Computed values

Compound; Space group; System; Theory; Remark; Result
LaAg2Zn; R-3m; neutral Zn vacancy, 32-atom cell, from the pure elements; vdW-DF3-opt1; doubtful: it includes the strain energy of another functional's geometry; defect formation energy 1.1 eV
Ru3Ti5; -; (110) slab, thickness ≈ 9 Å; DFT-PBEsol; -; density of states within about 0.2 eV of the Fermi energy 0.740 states/eV per atom